Computed values

- the reaction N2H4* → NH2NH* + H* on Ru(0001) precovered with 11.8 O per nm², 1.02 nm² cell: harmonic transition-state theory on RPBE//rev-vdW-DF2 (remark: any barrier to entering the layer is left out) log10(s$_r$) at 300 °C, with s$_r$ the reactive sticking coefficient without blocking by the layer -11.0
- dissociation of adsorbed Si$_2$H$_6$ into adsorbed SiH$_3$SiH$_2$ and H on (CH$_3$)$_3$CN-precovered Mo(110) (2.9 (CH$_3$)$_3$CN per nm²), 1.75 nm² surface supercell: harmonic transition-state theory on rev-vdW-DF2 (remark: this method missed its lab check on clean surfaces' barriers; the saddle is mainly another motion than the bond's breaking) log10(s$_r$) at 300 °C, with s$_r$ the reactive sticking coefficient without blocking by the layer -3.6
- ZnCl$_2$* dissociation to ZnCl* + Cl* on Zn/Rh(111) with 11.9 Zn atoms/nm², 1.01 nm² surface supercell: harmonic transition-state theory on rev-vdW-DF2 (remark: this method missed its lab check on clean surfaces' barriers; the surface itself rearranges) log₁₀ of the surface reaction probability per collision from the gas phase at 300 °C 0.0
- reaction HCl* → Cl* + H* on Si-terminated tetragonal MoSi2(112) precovered with 3.2 CH per nm², 1.24 nm² surface supercell: harmonic transition-state theory on optB88-vdW//rev-vdW-DF2 (remark: the same calculation in rev-vdW-DF2 missed its lab check on clean surfaces' barriers; any barrier to entering the layer is left out) log10(s$_r$) at 300 °C, with s$_r$ the reactive sticking coefficient without blocking by the layer -0.1
- the reaction N2H4* → 2 NH2* on Ir(111) precovered with 1.9 (MeCp) per nm², 1.61 nm² cell: harmonic transition-state theory on r²SCAN+rVV10//rev-vdW-DF2 (remark: the same calculation in rev-vdW-DF2 missed its lab check on clean surfaces' barriers; any barrier to entering the layer is left out) log10(s$_r$) at 300 °C, with s$_r$ the reactive sticking coefficient without blocking by the layer 0.0
- reaction Cu(dmap)2* → Cu(CH3N(CH3)CH2CH(CH2)O)(dmap)* + H* on Al-terminated θ-CuAl2(001) precovered with 1.6 dmap per nm², 1.83 nm² cell, dmap: 1-dimethylamino-2-propoxide: harmonic transition-state theory on r²SCAN+rVV10//rev-vdW-DF2 (remark: the same calculation in rev-vdW-DF2 missed its lab check on clean surfaces' barriers; the surface itself rearranges; the layer rearranges into a higher form than its reference, and a lower one may exist; a lower path, on which other bonds change too, may exist; may be too fast, as any rise to the separated fragments isn't counted) log10(s$_r$) at 300 °C, with s$_r$ the reactive sticking coefficient without blocking by the layer 0.0